formula; symmetry; system; theory; result
Mg₂BeHgZn₂Te₆; No. 5; -; mBJ; directionally averaged hole effective mass (harmonic mean) 0.422 m_0
Ba₂MgS₂Br₂; No. 139; -; r2SCAN meta-GGA; volume per atom 29.4 A^3/atom
LiAgLuBiTe₄; No. 10; -; r2SCAN meta-GGA; volume per atom 29.1 A^3/atom
Hf₂TiTe₆; No. 164; (0001)-plane biaxial strain: -1%; rVV10; lowest q = 0 optical phonon frequency ν_opt (minus sign if imaginary) 19.05 cm^-1
GeS2; I-42d; +3% biaxial strain in the (001) plane, other dimensions held; DFT (PBEsol); lowest q = 0 optical phonon frequency ν_opt (minus sign if imaginary) 84.13 cm^-1
Ti₅Mo₃; No. 123; -; DFT-LDA; density of electronic states g(E) within roughly 0.2 eV on either side of the Fermi level 1.563 states/eV per atom
SnGe₂C₂; No. 44; -; DFT-LDA; heat of formation 1.13 eV per atom
MgCd₂ZnO₄; No. 156; -; r2SCAN meta-GGA; heat of formation -1.66 eV per atom
K₂CdThTe₂S₂; No. 10; -; r²SCAN+D4; directionally averaged hole effective mass (harmonic mean) 0.458 m_0
Co2RhNi3Mg6; Immm; +2% biaxial strain in the (001) plane; BLYP; volume per atom 15.0 A^3/atom
Ir₅Pt₃; No. 123; -; SevenNet-l3i5 (machine-learned potential); "elastic modulus C44 99.20 GPa; Voigt-Reuss-Hill Poisson ratio ν_VRH 0.373; longitudinal sound velocity vl (polycrystalline) 4.393 km/s; transverse elastic wave velocity in the polycrystal 1.977 km/s; elastic Debye temperature θD 269.0 K"
WRuCo₂; No. 123; -; optB88-vdW; volume per atom 12.5 A^3/atom